First-principles data

[r2SCAN meta-GGA] Gd4Zr3O12 in P-1: mean atomic volume = 13.7 Å³/atom
[r2SCAN+rVV10] Sn8TiMg7Cu16Te32 in I-42m (remark: the magnetic order is undecided): maximum local magnetic moment = 1.41 μB, magnetisation μ0M = 0.01 T, E(lowest non-FM order) − E(FM) = -1 meV per magnetic atom
[r2SCAN meta-GGA] Y3MoP4O16 in P1 (remark: the magnetic order is undecided): net magnetic moment μ = 0.12 Bohr magnetons per atom
[r2SCAN+U+rVV10] CuMn2O6 in P-31m: bulk modulus B = 175 GPa
[r2SCAN meta-GGA] CdBa2As2 in Cmc2_1: formation energy from the elements = -1.16 eV/atom
[HSE06 hybrid DFT] Ta6Ca4O19 in I23: calculated energy gap = 4.32 eV
[r2SCAN meta-GGA] Y2InGaGe in Pmc21: rigidity modulus = 52 GPa, E = 127 GPa
[r2SCAN meta-GGA] BiRhHf in F-43m: formation energy from the elements = -0.74 eV/atom
[RPBE] Sn2Mn in I4/mcm, (110) surface, slab: large: SH adsorption energy (RPBE) = -0.73 eV, NH3 adsorption energy (RPBE) = -0.18 eV, DFT-RPBE adsorption energy of SH relative to that of NH3 = -0.55 eV
[r2SCAN+rVV10] Ag2InGaTe4 in I-4: bulk modulus B = 47 GPa
[r2SCAN+U] Ti2Fe4O9 in P1, element: O: energy to create one oxygen vacancy on a crystal facet = 5.66 eV
[r2SCAN meta-GGA] MoCeO4 in C2/c: mean atomic volume = 13.1 Å³/atom
[r2SCAN meta-GGA] AgZrSc2 in P4/mmm, (111) surface: electron work function = 3.26 eV
[r2SCAN meta-GGA] Al4PtOs3 in Pmmm, (010) surface: specific surface energy = 2.51 J/m2
[r2SCAN+rVV10] PdSrF4 in I4/mcm: bulk modulus B = 77 GPa
[r2SCAN meta-GGA] SrPdSn3 in I4mm, (100) surface: electron work function = 3.86 eV